Crystal; Space group; Case; Method; Result
Sr2Pt4NiSi3; P-4m2; -; r²SCAN+SOC; DOS within ~0.4 eV of EF 0.641 states/eV per atom
Mg2Pd4Pt2B; I4/mmm; -; sX-LDA; DOS within ~0.4 eV of EF 0.167 states/eV per atom
TaIr2Cu; P4/mmm; Hf substituting for Ta, 1 in 8; r²SCAN+SOC; DOS within ~0.4 eV of EF 0.281 states/eV per atom
HfTa2MoC4; I-4m2; -; PBEsol; "DOS within ~0.4 eV of EF 0.371 states/eV per atom; G_VRH 212.2 GPa; E_Hill 521.6 GPa; elastic stiffness constant C11 701.9 GPa; elastic stiffness constant C12 131.7 GPa; elastic stiffness constant C13 126.4 GPa"
Au4Sn3; I-43d; Sn-site Sb, site fraction 1/12; PBEsol+D3(BJ); DOS within ~0.4 eV of EF 0.368 states/eV per atom
Sr6RhPt; P-31c; neutral native Pt interstitial, 32-atom host supercell; optB88-vdW; DOS within ~0.4 eV of EF 0.531 states/eV per atom
MgYAgAu; I4/mmm; -; HSE06; "DOS within ~0.4 eV of EF 0.438 states/eV per atom; highest Γ-point phonon frequency of the simulation cell 213.1 1/cm"
Nb2TiC3; C2/m; -; PBEsol; "DOS within ~0.4 eV of EF 0.331 states/eV per atom; G_VRH 214.3 GPa; E_Hill 520.3 GPa; Hill-averaged Poisson ratio 0.214; speed of sound (longitudinal, polycrystalline) 9.168 km/s; transverse acoustic velocity vT in polycrystalline form 5.532 km/s"
Ti5N2; P-1; neutral Ti-site vacancy (site 1 of 3), 28-atom host supercell; LDA; DOS within ~0.4 eV of EF 0.855 states/eV per atom
Lu5Ge3C; P6_3/mcm; -; HISS; DOS within ~0.4 eV of EF 0.363 states/eV per atom
Sc2ZnGa; P4/mmm; Ga-site Si, site fraction 1/8; HSE06; DOS within ~0.4 eV of EF 0.440 states/eV per atom
TiCr2; Fd-3m; Ti-site Ta, site fraction 1/8; r2SCAN; DOS within ~0.4 eV of EF 0.564 states/eV per atom